Computed values

Task: estimate the HISS result for a (010) slab of orthorhombic CsHO (No. 62) (8.6-Å-thick slab).
Answer: electron affinity 0.68 eV

Task: estimate the HSE result for Cd_Cu in orthorhombic CaCu2O4 (No. 53) (substituted fraction x = 1/8).
Answer: lattice parameter along the a axis 5.281 angstrom, unit-cell parameter b 3.915 angstrom, unit cell dimension c 8.429 angstrom, mean dopant–neighbour distance over the 4 closest atoms 2.224 angstrom and relative change in volume per atom 1.204 %

Task: estimate the PET-OMat-S (machine-learned potential) result for tetragonal FePdNi (No. 107) (remark: without LO-TO splitting).
Answer: highest phonon wavenumber at q = 0 (without LO–TO splitting) 260 cm⁻¹

Q: What does HSE12s give for a (001) slab of orthorhombic KLiCu2Br4 (No. 23) (12.5-Å-thick slab) (remark: doubtful: it includes the strain energy of another functional's geometry)?
A: The γ_surf is 0.06 J/m².

Task: estimate the GGA-PBEsol result for orthorhombic Au8Ag3In2 (No. 65).
Answer: atomic volume 19.5 Å³/atom

Task: estimate the vdW-DF3-opt2 result for V_Ge^{×} in monoclinic SrAu3Ge (No. 12) (supercell of 30 atoms).
Answer: DOS within ~0.4 eV of EF 0.358 states/eV per atom

Q: What does MS2 give for Ga_Sn in orthorhombic Pb2Sn2Se3Te (No. 47) (substituted fraction x = 1/8)?
A: The calculated E_LUMO − E_HOMO is 0.000 eV.

Task: estimate the EV93 result for rhombohedral cuprous hexafluoroantimonate (No. 148) (remark: doubtful).
Answer: spin polarisation near the Fermi level -14.34 %